We ran PET-MAD-S 1.6 (machine-learned potential) on orthorhombic PtTiSi₂ (Pmn2₁) and found that its B0 is 157 GPa.
We ran DFT-PBEsol on In2PAs (Pmn21) and found that its B0 is 58 GPa.
When monoclinic ordered K₂Se₂.₅S₀.₅ (Cm) is calculated with PET-MAD-S 1.6 (machine-learned potential), the B0 is 17 GPa.
We ran DFT-PBE on rhombohedral AlInO₃ (R32) and found that its B0 is 187 GPa.